We ran LDA on the (101) surface of CuO (P42/mmc) (15.1 Å film) (remark: doubtful: it includes the strain energy of another functional's geometry) and found that its surface energy is 0.94 J/m2. When Y<sub>3</sub>AlO<sub>6</sub>(010) surface (Cm) (film thickness 3.5 Å) is calculated with PET-OMAD-S (machine-learned potential), the surface energy is 0.95 J/m2. We ran SevenNet-l3i5 (machine-learned potential) on Mg<sub>2</sub>SnZnO<sub>4</sub>(110) surface (I4mm) (film thickness 4.3 Å) and found that its surface energy is 0.29 J/m2. We ran MACE-MPA-0 (machine-learned potential) on SrCuO<sub>2</sub>(001) surface (Cmcm) (film thickness 8.0 Å) and found that its surface energy is 0.77 J/m2.